Simulation summary

Calculations on a neutral vacant indium site (Va(In)) (site 2 of 3) in In3GaTeSe3 (P3m1) (cell size N_atoms = 32) with PBEsol+D3 yield a computed largest energy gap near the Fermi level of 0.286 eV and a computed E_LUMO − E_HOMO of 0.000 eV.

Calculations on a neutral Ga vacancy (site 7 of 7) in InGa7As8 (P1) (32-atom cell) with DFT-r2SCAN yield a computed largest energy gap near the Fermi level of 0.604 eV and a computed E_LUMO − E_HOMO of 0.000 eV.